DFT results

tetragonal PbZr$_{0.5}$Ti$_{0.5}$O$_3$(001) thin film (space group P4mm) with chromium (001) top and bottom electrodes shorted together, 16 cation planes thick, ending in (Zr,Ti)O2 below and PbO above, ordered alloy, bcc Cr strained to fit the film, abrupt single-domain model, polarized toward the top interface, planes counted from the interface that the polarization points away from
functional: r2SCAN+rVV10
remark: not checked against measurements
average cation Bader charge in cation layer 13: 2.45 e
average cation Bader charge in cation layer 14: 1.39 e
average cation Bader charge in cation layer 15: 2.44 e
average cation Bader charge in cation layer 16: 0.60 e

a shorted capacitor of tetragonal (P4mm) PbZr0.5Ti0.5O3 (001) between Rh(001) electrodes, 17 cation planes thick, ending in PbO, ordered alloy, fcc Rh strained to fit the film, single domain, planes counted from the interface that the polarization points away from
functional: r2SCAN+rVV10
remark: not checked against measurements; the electrode is strained by up to 6.0%; an interface reacted
average cation Bader charge in cation layer 13: 1.40 e
average cation Bader charge in cation layer 14: 2.45 e
average cation Bader charge in cation layer 15: 1.40 e
average cation Bader charge in cation layer 16: 2.46 e
average cation Bader charge in cation layer 17: 0.94 e